First-principles data

diffusion of the pair of substitutional Al and a vacancy on Si sites along the (103)[010] symmetric tilt grain boundary in C11b WSi2; RPBE (remark: not checked against measurements); segregation energy from the same defect in bulk WSi2 (negative if bound) -1.25 eV